Computed values

HfZrO4 (Pc), Mg on Hf's site next to Ta on Hf's site, polar orthorhombic phase, Hf and Zr in alternate (001) planes, charge 0, spin 1/2, about C1 symmetry, nucleus: O with 1 Hf at 2.06 Å and 2 Zr at 2.06 to 2.17 Å, 2.82 Å from the atom with the most spin by DD-PBE0 on HSE06 geometries → isotropic ¹⁷O hyperfine constant A_iso -4.76 MHz, anisotropic part b of the ¹⁷O hyperfine interaction (A∥ = a_iso + 2b) -3.96 MHz, oxygen-17 quadrupole coupling constant (QCC) -1.18 MHz, spin-up minus spin-down electron count in the atom's Voronoi cell 0.021 electrons
monoclinic HfO2 (P21/c), Y on Hf's site next to interstitial Cu, charge +1, spin 1/2, about C1 symmetry, nucleus: O with 1 Cu at 1.91 Å, 2 Hf at 2.10 to 2.18 Å and 1 Y at 2.26 Å, 1.91 Å from the atom with the most spin by r2SCAN on HSE06 geometries (remark: in a test radical the isotropic part was over 25% off the all-electron value) → isotropic ¹⁷O hyperfine constant A_iso -42.8 MHz, anisotropic part b of the ¹⁷O hyperfine interaction (A∥ = a_iso + 2b) -18.4 MHz
α-Al2O3, Zr at the Al position next to F at the O position, charge -1, spin 1/2, about C1 symmetry, nucleus: O with 4 Al at 1.88 to 1.98 Å, 3.3 Å from the atom with the most spin by r2SCAN on HSE06 geometries (remark: in a test radical the isotropic part was over 25% off the all-electron value) → isotropic ¹⁷O hyperfine constant A_iso -45.4 MHz, anisotropic part b of the ¹⁷O hyperfine interaction (A∥ = a_iso + 2b) -5.68 MHz
monoclinic ZrO2, Ru at the Zr position, charge -3, spin 1/2, about C1 symmetry, nucleus: O with 2 Zr at 1.92 to 2.00 Å, 2.89 Å from the atom with the most spin by HSE06 hybrid DFT (remark: this charge is never the stable one) → isotropic ¹⁷O hyperfine constant A_iso -1.98 MHz, anisotropic part b of the ¹⁷O hyperfine interaction (A∥ = a_iso + 2b) -0.63 MHz, spin-up minus spin-down electron count in the atom's Voronoi cell 0.004 electrons, atomic p spin population ρp (PAW sphere) 0.001 electrons